First-principles data

At the GGA-PBEsol level, tetragonal NbRu (structure optimized with r2SCAN) (remark: the lattice has imaginary phonons at 295 K in one or more functionals) shows a resistivity–mean free path product for transport along a, constant-λ approximation of 5.65 ×10⁻¹⁶ Ω m², a ρ₀λ product along c (constant mean free path approximation) of 4.68 ×10⁻¹⁶ Ω m² and a ρλ (constant λ, from direction-averaged σ) of 5.28 ×10⁻¹⁶ Ω m².
According to r²SCAN-D4//ωB97X-D3(BJ), the gas-phase ion-pair formation e⁻ + InEt2Cl → InEt2⁺ + Cl⁻ + e⁻ (remark: not checked against measurements) has a minimum energy thermochemically required for the reaction at 0 K of 6.47 eV.